Simulation summary

crystal & space group & system & method & remark & result \\
\hline
Sb2 Ta1 Zr5 & No. 15 & neutral antimony-on-tantalum antisite, 32-atom simulation cell & HSE06 & - & density of electronic states g(E) within roughly 0.4 eV on either side of the Fermi level 0.587 states/eV per atom \\
B4 In1 P5 & No. 8 & neutral indium-on-phosphorus antisite (next to 3 B), 30-atom simulation cell & SG4 & - & density of electronic states g(E) within roughly 0.4 eV on either side of the Fermi level 0.125 states/eV per atom \\
B1 Ca1 Pd1 Pt3 & No. 191 & copper substituting for palladium, 1 of 6 replaced & PBEsol & - & density of electronic states g(E) within roughly 0.4 eV on either side of the Fermi level 0.424 states/eV per atom \\
Ni8 Si1 & No. 139 & neutral hydrogen interstitial, 27-atom simulation cell & r²SCAN+rVV10 & - & density of electronic states g(E) within roughly 0.4 eV on either side of the Fermi level 0.919 states/eV per atom; spin polarisation in the vicinity of the Fermi level -54.85 %; net spin magnetic moment per cell 10.97 Bohr magnetons; largest local spin magnetic moment μ_spin 0.565 Bohr magnetons \\
Al5 Co1 Sc1 & No. 123 & neutral missing aluminum atom (12-fold site), 28-atom simulation cell & LDA & - & density of electronic states g(E) within roughly 0.4 eV on either side of the Fermi level 0.387 states/eV per atom \\
Al4NAs3 & C2 & neutral N-on-As antisite (site 1 of 2), 48-atom cell & HISS & - & density of electronic states g(E) within roughly 0.4 eV on either side of the Fermi level 0.070 states/eV per atom \\
Ti3AlO & Cmcm & - & AM05 & - & density of electronic states g(E) within roughly 0.4 eV on either side of the Fermi level 0.638 states/eV per atom \\
4Hc-tantalum diselenide & - & carbon substituting for selenium (site 1 of 4), 1 of 24 replaced & r²SCAN+SOC & - & density of electronic states g(E) within roughly 0.4 eV on either side of the Fermi level 0.550 states/eV per atom \\
Nb4W3 & R-3m & Ta substituting for Nb (next to 5 Nb and 3 W), 1 in 16 & HSE06 & - & density of electronic states g(E) within roughly 0.4 eV on either side of the Fermi level 0.727 states/eV per atom \\
Bi1 Nb1 Zr6 & No. 38 & - & vdW-DF2 & - & density of electronic states g(E) within roughly 0.4 eV on either side of the Fermi level 1.368 states/eV per atom \\
As3 Ge1 Pd4 Sr2 & No. 115 & neutral missing palladium atom (site 1 of 3), 30-atom simulation cell & LDA & - & density of electronic states g(E) within roughly 0.4 eV on either side of the Fermi level 0.537 states/eV per atom \\
TiCr2 & Fd-3m & - & TM & - & density of electronic states g(E) within roughly 0.4 eV on either side of the Fermi level 0.639 states/eV per atom \\
Ta5Cr & Cmmm & - & optPBE-vdW & - & density of electronic states g(E) within roughly 0.4 eV on either side of the Fermi level 1.185 states/eV per atom \\
1T-titanium diselenide & No. 164 & silicon substituting for titanium, 1 of 9 replaced & r²SCAN+rVV10 & - & density of electronic states g(E) within roughly 0.4 eV on either side of the Fermi level 0.265 states/eV per atom \\
C40 titanium disilicide & - & tantalum substituting for titanium, 11.1% Ta substitution & LDA & - & density of electronic states g(E) within roughly 0.4 eV on either side of the Fermi level 0.381 states/eV per atom \\
Fe8 Mg1 Ta3 & No. 8 & neutral missing iron atom (site 2 of 4), 36-atom simulation cell & PBEsol & doubtful: it relaxed to a cell whose proportions differ from the given one's by over 8% & density of electronic states g(E) within roughly 0.4 eV on either side of the Fermi level 0.974 states/eV per atom; spin polarisation in the vicinity of the Fermi level -6.41 %; net spin magnetic moment per cell 30.16 Bohr magnetons; largest local spin magnetic moment μ_spin 1.645 Bohr magnetons \\